1. GaP, complex formed by a Mg-on-Ga substitution and a Mg-on-Ga substitution (Mg$_\text{Ga}$–Mg$_\text{Ga}$), charge -1, spin 1/2, about C2v symmetry, nucleus: P with 3 Ga at 2.33 to 2.35 Å and 1 Mg at 2.48 Å, 3.89 Å from the atom with the most spin, mean of 2 alike: DFT-HSE06 (remark: probably depends on the cell's size; the isotropic part lacks core polarization) smallest-magnitude principal value of the ³¹P hyperfine tensor 7.73 MHz, median-magnitude eigenvalue of A(³¹P) 9.09 MHz, ³¹P principal hyperfine coupling constant (largest in magnitude) 120 MHz